WTaS4 in Pm; r²SCAN+rVV10; Fermi-level DOS including spin-orbit effects: 0.34 per eV per atom; cohesion energy calculated with SO coupling: 5.73 eV atom⁻¹
SnLa2S5 in Pbam, S antisite on the Sn site (S_Sn), Δμ at the growth limit of lowest defect ΔHf; r²SCAN with HSE06 band edges (remark: further charges may be stable); formation energy in the 0 charge state with the Fermi level at the valence band maximum: 2.10 eV
Ba5Ga2Al3Sn in P-6m2, (10-10) surface, ending in half a plane of Ba over 2 Al; DFT-r2SCAN; work function φ: 2.14 eV
Al5C3N in P6_3/mmc, (10-12) facet, outermost layer half a layer of Al, subsurface Al, half a layer of N, C, half a layer of Al and Al; DFT-r2SCAN; surface formation energy: 2.23 J m⁻²
MoWZr in Imma, (110) facet, outermost layer WMo, subsurface Zr; DFT-r2SCAN; work function φ: 3.86 eV
o-HfO2 in Pca2_1, substitutional La on the Hf site neighboring substitutional Y on the Hf site (La_Hf–Y_Hf); DFT-HSE06 (remark: the host may rearrange around La_Hf–Y_Hf(+2); the host may rearrange around La_Hf(+1); the host may rearrange around Y_Hf(+1)); pairing energy (> 0 is attractive) for La_Hf^• + Y_Hf^• -> (La_Hf-Y_Hf)^••: 0.68 eV
Heusler AlHfPd2, (111) facet, outermost layer Al, subsurface Pd; DFT-r2SCAN; work function φ: 4.30 eV
(FexGa1−x)2O3 (x = 0.875) in R-3c, random-alloy phase; r²SCAN+U; mixing enthalpy: 7.8 meV/atom; regular solution parameter Ω: 0.177 eV per shared site; volumetric mass density: 5.37 g/cm3; excess volume relative to Vegard's law: 0.2 %
Ag4Rb2S3 in C2/m, S vacancy (V_S), Wyckoff position 4i (0.03, 0, 0.77), at the chemical potential limit that most favours the defect; r²SCAN with HSE06 band edges (remark: further charges may be stable); formation energy in the +2 charge state with the Fermi level at the valence band maximum: 0.76 eV; formation energy in the +1 charge state with the Fermi level at the valence band maximum: 1.18 eV; formation energy in the 0 charge state with the Fermi level at the valence band maximum: 1.57 eV
melilite-type Be2LiNa2F7, (110) facet, outermost layer Na, subsurface 2 F, from the bulk band edges; DFT-HSE06; ionization energy: 9.95 eV
3R-WS2 in R3m, Ta on W's site, in the growth that favours it most; r²SCAN+rVV10 with HSE06 band edges; ΔHf (EF = E_VBM + Eg/2): -0.70 eV
AlZnPSe in R3m, Zn vacancy (V_Zn); r²SCAN with HSE06 band edges (remark: further charges may be stable); (-/2-) charge transition level above the VBM: 1.50 eV; (-/2-) charge transition level below the CBM: 1.41 eV
24R-SiC in R3m, interstitial H; r²SCAN with HSE06 band edges; (+/-) charge transition level above the VBM: 1.88 eV; (+/-) charge transition level below the CBM: 0.73 eV
Bi2WO10Te2 in C2/c, substitutional Sb on the Te site (Sb_Te); DFT-HSE06; (+/-) charge transition level above the VBM: 1.39 eV; (+/-) charge transition level below the CBM: 2.52 eV
CoPd2Se2 in Ibam, (010) surface, ending in Se over Pd; DFT-r2SCAN; surface formation energy: 0.38 J m⁻²
Bi2Pt4Ti3Sb2 in I-42m, (001) facet, outermost layer half a layer of TiBi2, subsurface 2 Pt, from the bulk band edges; DFT-r2SCAN; ionization energy: 4.32 eV
SrSiS3 in C2/m, (11-1) facet, outermost layer S, subsurface S and SiS; DFT-r2SCAN; isotropic part of the surface stress tensor (positive for tension): 0.6 N/m
W2CuBiO8 in P-1, Bi antisite on the Cu site (Bi_Cu), Δμ at the growth limit of lowest defect ΔHf; r²SCAN with HSE06 band edges (remark: further charges may be stable); formation energy in the +2 charge state with the Fermi level at the valence band maximum: -0.42 eV; formation energy in the +1 charge state with the Fermi level at the valence band maximum: 1.23 eV; formation energy in the 0 charge state with the Fermi level at the valence band maximum: 3.54 eV
B19 IrW in Pmma, (100) facet, outermost layer IrW, subsurface IrW; DFT-r2SCAN; work function φ: 4.99 eV
SrBa5O6 in C2/m, Ba vacancy (V_Ba), 4g (0, 0.34, 0); r²SCAN with HSE06 band edges (remark: further charges may be stable); unpaired-electron count n_unp at a net charge of -1: 1; unpaired-electron count n_unp at a net charge of -2: 0.00
monoclinic ZrO2 in P2_1/c, substitutional Hf on the Zr site neighboring substitutional Ta on the Zr site (Hf_Zr–Ta_Zr); DFT-r2SCAN; (+/0) charge transition level above the VBM: 3.88 eV
TiSrO3 in Imma; r²SCAN with HSE06 band edges (remark: By its imaginary polar vibration the perfect crystal would distort at 0 K, and these numbers are for the undistorted form); Fermi-level limit for hole doping measured upward from the top of the valence band: 1.08 eV; n-type doping limit (E_CBM − EF): -1.18 eV
InAgGeTe4 in I-4, substitutional Cr on the In site (Cr_In); r²SCAN+rVV10 with HSE06 band edges; emission bandwidth at 300 K for hole capture by a center of charge -1: 0.18 eV
V3SiC in Cmcm, neutral vanadium vacancy (Vac_V), Wyckoff 4c, x = 0, y = 0.05, z = 0.25, vanadium-rich; DFT-r2SCAN; ΔEf: 3.13 eV